MACE-MPA-0+D3(BJ) (machine-learned potential) gives C3H7NO2Te (No. 19) (remark: doubtful: it relaxed to a cell whose proportions differ from the given one's by over 8%) a lowest ω_opt(Γ) (< 0 if imaginary) of 27.30 cm-1.